DFT results

Compound & Space group & Theory & net spin moment [Bohr magnetons per atom] \\
\hline
SrFeSO2 & P4/mmm & DFT (LDA) & 0.69 \\
YFeGeO5 & P1 & DFT-r2SCAN & 0.21 \\